ωB97M-V//ωB97X-D3(BJ) predicts that the gas-phase dissociative ionization e⁻ + CoMe(CO)4 → Co(CO)4 + CH3⁺ + 2 e⁻ (remark: not checked against measurements; the double hybrid and the other functionals disagree) has a thermochemical threshold energy at 0 K of 11.34 eV.
ωB97M-V//ωB97X-D3(BJ) predicts that the gas-phase dissociative electron attachment e⁻ + Hf(NMe2)2(OH) → Hf(NMe2)(OH)⁻ + NMe2 (remark: not checked against measurements) has a thermochemical threshold energy at 0 K of 3.58 eV.
B2GP-PLYP-D3(BJ)//ωB97X-D3(BJ) gives the polar dissociation of an isolated SiFCl₂Br molecule to SiFCl₂⁺ and Br⁻ by electron impact (remark: not checked against measurements) a thermochemical threshold energy at 0 K of 8.88 eV.
ωB97M-V//ωB97X-D3(BJ) predicts that the gas-phase dissociative electron attachment e⁻ + Ge(OMe)2 → Ge(OMe) + OCH3⁻ (remark: not checked against measurements) has a thermochemical threshold energy at 0 K of 2.45 eV.
CCSD(T)//ωB97X-D3(BJ) predicts that the gas-phase DEA reaction GaCl(NH₂) + e⁻ → Ga(NH₂) + Cl⁻ (remark: not checked against measurements) has a thermochemical threshold energy at 0 K of -1.15 eV.
B2GP-PLYP-D3(BJ)//ωB97X-D3(BJ) predicts that the gas-phase dissociative ionization e⁻ + SiH(OMe) → Si(OMe) + H⁺ + 2 e⁻ (remark: not checked against measurements) has a thermochemical threshold energy at 0 K of 16.65 eV.
ωB97M-V//ωB97X-D3(BJ) gives the gas-phase ion-pair formation e⁻ + Ru(allyl)Br(CO) → Ru(allyl)Br⁻ + CO⁺ + e⁻ (remark: not checked against measurements) a thermochemical threshold energy at 0 K of 14.19 eV.
PBE0-D3(BJ)//ωB97X-D3(BJ) predicts that the gas-phase dissociative electron attachment e⁻ + WCp → W⁻ + Cp (remark: not checked against measurements; a ground state's spin is unsure; a structure keeps a stray imaginary mode) has a thermochemical threshold energy at 0 K of 2.55 eV.
r2SCAN-D4//ωB97X-D3(BJ) gives the gas-phase dissociative ionization e⁻ + Ti(vinyl)Cl3 → TiCl3 + C2H3⁺ + 2 e⁻ (remark: not checked against measurements) a thermochemical threshold energy at 0 K of 11.37 eV.
PBE0-D3(BJ)//ωB97X-D3(BJ) predicts that the gas-phase dissociative electron attachment e⁻ + AlH(NMe2) → AlH⁻ + NMe2 (remark: not checked against measurements) has a thermochemical threshold energy at 0 K of 2.19 eV.
CCSD(T)//ωB97X-D3(BJ) gives the gas-phase dissociative ionization e⁻ + La(OH)3 → La(OH)2 + OH⁺ + 2 e⁻ (remark: not checked against measurements) a thermochemical threshold energy at 0 K of 18.13 eV.
ωB97M-V//ωB97X-D3(BJ) gives the SnHCl₂⁺ + Cl + 2e⁻ channel in electron ionization of gaseous SnHCl₃ (remark: not checked against measurements) a thermochemical threshold energy at 0 K of 11.95 eV.
ωB97M-V//ωB97X-D3(BJ) gives the gas-phase ion-pair formation e⁻ + Zn(allyl)Me → ZnMe⁺ + allyl⁻ + e⁻ (remark: not checked against measurements) a thermochemical threshold energy at 0 K of 9.22 eV.
PBE0-D3(BJ)//ωB97X-D3(BJ) predicts that the gas-phase DEA reaction RuHCl₂ + e⁻ → RuHCl + Cl⁻ (remark: not checked against measurements; a ground state's spin is unsure) has a thermochemical threshold energy at 0 K of 0.36 eV.
CCSD(T)//ωB97X-D3(BJ) predicts that the gas-phase dissociative electron attachment e⁻ + SnMe3(SiH3) → SnMe3⁻ + SiH3 (remark: not checked against measurements) has a thermochemical threshold energy at 0 K of 1.26 eV.
r2SCAN-D4//ωB97X-D3(BJ) gives the polar dissociation of an isolated NiHI molecule to NiH⁺ and I⁻ by electron impact (remark: not checked against measurements; an electronic state is unsure) a thermochemical threshold energy at 0 K of 8.12 eV.
CCSD(T)//ωB97X-D3(BJ) gives Br atom elimination from VBr₂ upon gas-phase electron capture to leave the VBr⁻ anion (remark: not checked against measurements; a ground state's spin is unsure) a thermochemical threshold energy at 0 K of 2.96 eV.
r2SCAN-D4//ωB97X-D3(BJ) predicts that the gas-phase dissociative ionization e⁻ + Ge(CH2SiMe3)Cl3 → Ge(CH2SiMe3)Cl2 + Cl⁺ + 2 e⁻ (remark: not checked against measurements) has a thermochemical threshold energy at 0 K of 16.93 eV.
CCSD(T)//ωB97X-D3(BJ) gives the gas-phase DEA reaction RuHF₃ + e⁻ → RuHF₂ + F⁻ (remark: not checked against measurements; a ground state's spin is unsure) a thermochemical threshold energy at 0 K of -0.23 eV.
PBE0-D3(BJ)//ωB97X-D3(BJ) gives the gas-phase dissociative ionization e⁻ + Ni(CO)2(SMe2) → Ni(CO)2 + Me2S⁺ + 2 e⁻ (remark: not checked against measurements) a thermochemical threshold energy at 0 K of 9.61 eV.
r2SCAN-D4//ωB97X-D3(BJ) gives dissociative electron capture by BCl(NH₂) in the gas phase giving BCl + NH₂⁻ (remark: not checked against measurements) a thermochemical threshold energy at 0 K of 3.79 eV.
r2SCAN-D4//ωB97X-D3(BJ) predicts that the gas-phase dissociative electron attachment e⁻ + i-C3F7 → CF3CCF3⁻ + F (parent molecule: heptafluoroisopropyl radical) (remark: not checked against measurements) has a thermochemical threshold energy at 0 K of 2.13 eV.
r2SCAN-D4//ωB97X-D3(BJ) gives the gas-phase dissociative electron attachment e⁻ + RuCp(SiH3)(CO)2 → Ru(SiH3)(CO)2 + Cp⁻ (remark: not checked against measurements) a thermochemical threshold energy at 0 K of 2.81 eV.
PBE0-D3(BJ)//ωB97X-D3(BJ) predicts that the polar dissociation of an isolated HfFCl₃ molecule to HfFCl₂⁺ and Cl⁻ by electron impact (remark: not checked against measurements) has a thermochemical threshold energy at 0 K of 9.53 eV.
PBE0-D3(BJ)//ωB97X-D3(BJ) predicts that the gas-phase electron-impact reaction e + (CF₃)₂CHOH → CF₃CHCF₃⁺ + OH + 2e with rearrangement of the cation (parent molecule: hexafluoroisopropanol) has a thermochemical threshold energy at 0 K of 13.26 eV.
B2GP-PLYP-D3(BJ)//ωB97X-D3(BJ) predicts that the gas-phase dissociative electron attachment e⁻ + MoCl4(OEt) → MoCl4⁻ + OEt (remark: not checked against measurements; a structure keeps a stray imaginary mode) has a thermochemical threshold energy at 0 K of -0.11 eV.
PBE0-D3(BJ)//ωB97X-D3(BJ) predicts that the HfCl₃⁺ + Br + 2e⁻ channel in electron ionization of gaseous HfCl₃Br (remark: not checked against measurements) has a thermochemical threshold energy at 0 K of 12.26 eV.
B2GP-PLYP-D3(BJ)//ωB97X-D3(BJ) predicts that the polar dissociation of an isolated SF₂ molecule to SF⁺ and F⁻ by electron impact (remark: not checked against measurements) has a thermochemical threshold energy at 0 K of 10.41 eV.
ωB97M-V//ωB97X-D3(BJ) gives Cl atom elimination from LaHCl₂ upon gas-phase electron capture to leave the LaHCl⁻ anion (remark: not checked against measurements) a thermochemical threshold energy at 0 K of 4.38 eV.
B2GP-PLYP-D3(BJ)//ωB97X-D3(BJ) predicts that the gas-phase ion-pair formation e⁻ + ZrCpF → ZrCp⁺ + F⁻ + e⁻ (remark: not checked against measurements) has a thermochemical threshold energy at 0 K of 9.01 eV.
PBE0-D3(BJ)//ωB97X-D3(BJ) gives the gas-phase dissociative electron attachment e⁻ + Rh(Me-amd)(CO) → Rh(Me-amd)⁻ + CO (Me-amd: N,N'-dimethylacetamidinato) (remark: not checked against measurements; a ground state's spin is unsure) a thermochemical threshold energy at 0 K of 2.12 eV.
B2GP-PLYP-D3(BJ)//ωB97X-D3(BJ) predicts that the gas-phase dipolar dissociation e⁻ + ZrCl → Zr⁺ + Cl⁻ + e⁻ (remark: not checked against measurements; a ground state's spin is unsure; an atom's spin-orbit lowering may be too small) has a thermochemical threshold energy at 0 K of 7.63 eV.